Computed values

HSE run on GaBPAs (space group R3m, No. 160), neutral vacant P site (Va_P), biaxially strained by -1.2% in the (0001) plane (ordered-cell indices), supercell of 28 atoms finished: calculated widest gap near the Fermi level = 0.612 eV, calculated gap between filled and empty levels = 0.589 eV, net spin moment of the cell = 0.999 μB, largest spin moment on one atom = 0.295 μB
r²SCAN run on C16N8H48BrCl3 (space group P1, No. 1) finished: density = 1.347 g/cm³, mean distance to the nearest neighbour = 1.134 Å, lattice constant a = 5.882 Å, lattice constant b = 9.258 Å, lattice constant c = 12.39 Å, mean distance from Br to its 3 nearest neighbours = 2.375 Å
SCAN+rVV10 run on Bi5SbSe3Te6 (space group Cm, No. 8) finished: mean electron mass = 0.11 electron masses
r²SCAN+rVV10 run on MnS6F2 (space group C2/m, No. 12) (remark: not the ground state) finished: energy of formation = -0.86 eV per atom
GGA-PBEsol run on MoCs2Cl4I2 (space group I4/mmm, No. 139), neutral vacant Cs site (Va_Cs), 36-atom supercell finished: density of states within about 0.4 eV of the Fermi level = 0.437 states/eV per atom, spin polarisation near the Fermi level = 97.50 %, net spin moment of the cell = 7 μB, largest spin moment on one atom = 1.264 μB
GGA-PBEsol run on intermetallic CaAg2In2 (space group Fmmm, No. 69), Zr atom occupying a Ca lattice site (Zr_Ca), site fraction 1/6 finished: substitution energy = 1.47 eV
HSEsol run on Y3Mn2Ni7 (space group C2/m) finished: density of states within about 0.4 eV of the Fermi level = 0.389 states/eV per atom, spin polarisation near the Fermi level = -19.35 %, largest spin moment on one atom = 3.814 μB
GGA-PBEsol run on ZnSr2TeO6 (space group C2/m, No. 12), Cl atom occupying an O lattice site (Cl_O) (5-fold site), site fraction 1/24 finished: substitution energy = 2.84 eV
r²SCAN run on Al4GaP2Sb3 (space group Imm2, No. 44), neutral vacant P site (Va_P), 30-atom supercell finished: mean outward shift of the defect site's first shell of neighbours = -0.287 Å, largest shift of a host atom = 0.666 Å
GGA-PBEsol run on Al5Sb3Te3 (space group Pm, No. 6), P atom occupying a Te lattice site (P_Te) (2-fold site), site fraction 1/9 finished: net spin moment of the cell = 1 μB, largest spin moment on one atom = 0.323 μB
r²SCAN run on intermetallic MgZr2Au3 (space group P4/mmm, No. 123) finished: energy of formation = -0.57 eV per atom
HISS run on intermetallic YScAuAg(110) slab (space group F-43m, No. 216), 9.8 Å thick finished: density of states within about 0.2 eV of the Fermi level = 0.623 states/eV per atom
SevenNet-l3i5 (machine-learned potential) run on intermetallic Ni2Co5Ru3 (space group Amm2, No. 38) finished: transverse speed of sound in a polycrystal = 2.808 km/s, elastic Debye temperature = 414.7 K
r²SCAN+D3(BJ) run on SnSSe (space group P63mc) finished: lattice constant a = 3.745 Å, lattice constant c = 12.13 Å
r²SCAN run on calcium tungsten oxide (space group I41/amd, No. 141), F atom occupying an O lattice site (F_O), site fraction 1/24 finished: net spin moment of the cell = 1 μB
MS1 run on bismuth telluride Bi3Te4, I atom occupying a Te lattice site (I_Te) (6-fold site) in a sheet, 6.25% I substitution finished: density of states within about 0.4 eV of the Fermi level = 0.456 states/eV per atom
SevenNet-l3i5 (machine-learned potential) run on scandium titanium indium carbide ScTi2InC (space group P4/mmm, No. 123), neutral native C interstitial (C_i), 30-atom supercell, referenced to the pure elements finished: defect formation energy = -0.48 eV
r²SCAN run on ordered Cs0.5K0.5C(010) slab (space group Pnma, No. 62), 11.7 Å thick finished: electron affinity = 0.50 eV
r²SCAN+SOC run on barium zinc antimonide BaZn2Sb2 (space group P4/nmm, No. 129), (100) slab, 7.6 Å thick finished: work function = 3.69 eV
r²SCAN+rVV10 run on Mo3Ti3Ge2Si (space group P31m, No. 157), neutral vacant Mo site (Va_Mo), 27-atom supercell, referenced to the pure elements (remark: doubtful: it includes the strain energy of another functional's geometry) finished: defect formation energy = 1.58 eV
r²SCAN run on Ti2VO4 (space group Fdd2), (100) surface, 4.7 Å film finished: net moment = 0.11 μB per atom
GGA-PBEsol run on Cd5SSe2Te2 (space group Cm, No. 8) finished: calculated widest gap near the Fermi level = 0.408 eV, calculated gap between filled and empty levels = 0.408 eV
PET-OMat-S (machine-learned potential) run on ScFe6Ga6 (space group C2/m), Hg substituting for Ga (site 2 of 3), 1 in 12 finished: substitution energy = 1.47 eV
GGA-PBEsol run on intermetallic Ti2VPt (space group Ama2, No. 40) finished: volume = 14.7 Å³ per atom
PET-OMat-S (machine-learned potential) run on terbium iridium germanide TbIr2Ge2 (space group P4/nmm, No. 129), (100) slab, 6.3 Å thick finished: surface energy = 1.32 J/m²
GGA-PBEsol run on pyrite copper disulphide, neutral vacant Cu site (Va_Cu), 24-atom supercell (remark: doubtful: the average over energy may be far from the value at the Fermi level itself, and can even change the other way) finished: density of states within about 0.4 eV of the Fermi level = 0.500 states/eV per atom
EAM (force field) run on Ag2Cu5 (space group I4/mmm) finished: shear modulus (Hill average) = 44.86 GPa, Young's modulus (Hill average) = 121.4 GPa, elastic constant C11 = 226.4 GPa, elastic constant C12 = 85.89 GPa, elastic constant C13 = 123.3 GPa, elastic constant C33 = 143.8 GPa
GGA-PBEsol run on intermetallic MgSn2 (space group P-62m, No. 189), Au atom occupying a Mg lattice site (Au_Mg), site fraction 1/12 (remark: doubtful) finished: lattice constant c = 5.059 Å
r²SCAN run on Ti4SbN2S (space group P-6m2, No. 187), neutral C at an interstitial site (C_i), 32-atom supercell finished: density of states within about 0.4 eV of the Fermi level = 0.438 states/eV per atom
GGA-PBEsol run on intermetallic Pd4Au4Bi (space group I4/mmm, No. 139) finished: elastic constant C33 = 191.8 GPa, elastic constant C44 = 44.42 GPa, Poisson's ratio (Hill average) = 0.404, longitudinal speed of sound in a polycrystal = 3.665 km/s, transverse speed of sound in a polycrystal = 1.470 km/s, elastic Debye temperature = 194.1 K
rVV10 run on nickel gallium selenide Ni5GaSe2 (space group I4/mmm, No. 139), sheet, 2-layer slab finished: density of states within about 0.2 eV of the Fermi level = 0.547 states/eV per atom
r²SCAN+D3(BJ)-ATM run on strontium ruthenium gallium oxide Sr4RuGaO8 (space group Cmmm, No. 65), neutral native Sr interstitial (Sr_i), 28-atom supercell (remark: not the ground state) finished: calculated widest gap near the Fermi level = 0.768 eV, calculated gap between filled and empty levels = 0.421 eV